crystal, space group, case, method, remark, surface energy [J m⁻²], lab value
GaAlP2, P3m1, "(11-20) surface, 5.8 Å film", PBEsol, -, 0.90, -
alpha-zirconium monosilicide (100), -, 13.9 Å film, PET-OMAD-S (machine-learned potential), -, 2.37, -
rutile TiO2, P42/mnm, "(100) surface, 9.2 Å film", PBEsol, -, 0.83, "TiO2 (rutile, P42/mnm): mean surface energy 2.2 J/m² (surface enthalpy)"
Ti3Sn, Cmcm, "(001) surface, 7.0 Å film", r2SCAN+rVV10, doubtful: it includes the strain energy of another functional's geometry, 1.98, -
VRuSi (110), "F4̄3m, No. 216", 4.0 Å film, PBE, doubtful: it includes the strain energy of another functional's geometry, 1.97, -
SrCu4As2, R-3m, "(10-10) surface, 4.9 Å film", PBE, -, 0.91, -
Fe₃Ni₂ (001), "Immm, No. 71", 6.6 Å film, LDA, doubtful: it includes the strain energy of another functional's geometry, 2.85, -
LiAg, R-3m, "(10-10) surface, 6.8 Å film", PBEsol, doubtful: it includes the strain energy of another functional's geometry, 0.75, -
delafossite LaCuO₂ (112̄0), -, 5.8 Å film, PET-OMat-S (machine-learned potential), -, 0.75, -
TiSiGe, C2/m, "(100) surface, 20.6 Å film", r²SCAN, doubtful: it includes the strain energy of another functional's geometry, 1.47, -
merenskyite (palladium ditelluride), -, "(101̄0) surface plane, 14.2 Å film", PET-MAD-S 1.6 (machine-learned potential), -, 0.32, -
Sr2ZrTiO6, I4/m, "(100) surface, 8.4 Å film", SevenNet-0+D3(BJ) (machine-learned potential), -, 1.31, -
D03-ordered triiron aluminide (110), -, 4.1 Å film, PBE, -, 2.10, -
TiNbRu2, P4/mmm, "(110) surface, 6.5 Å film", PBE, doubtful: it includes the strain energy of another functional's geometry, 2.25, -
MgZr (112̄0), "R3̄m, No. 166", 9.1 Å film, EAM (force field), -, 1.42, -
SrIn₂As₂ (112̄0), "P6₃/mmc, No. 194", 6.5 Å film, PBE, -, 0.67, -
ScCoTeSe (112̄0), "P3m1, No. 156", 7.4 Å film, BLYP, doubtful: it includes the strain energy of another functional's geometry, 0.17, -
gallium monophosphide (110), -, 11.7 Å film, PBE, -, 0.75, "surface energy 1.9 J/m² (zinc-blende, (110) face)"
nickel (111), -, 9.9 Å film, revPBE, doubtful: it includes the strain energy of another functional's geometry, 1.67, "Ni (Fm-3m): mean surface energy 2.385 J/m² (high temperature, printed temperature unit doubtful)"
Mg2Sb3, P-3m1, "(11-20) surface, 7.2 Å film", PBE+D3(BJ), doubtful: it includes the strain energy of another functional's geometry, 0.67, -
β-molybdenum monoboride (001), -, 6.1 Å film, MACE-MPA-0 (machine-learned potential), -, 3.21, -
VSnO₄ (100), "Cmmm, No. 65", 9.7 Å film, PBEsol, -, 1.19, -
HfTiO4, C2/m, "(100) surface, 15.4 Å film", MACE-MPA-0 (machine-learned potential), -, 0.88, -
Al₃P₂As (112̄0), "P3m1, No. 156", 7.9 Å film, RPBE+D3, doubtful: it includes the strain energy of another functional's geometry, 0.96, -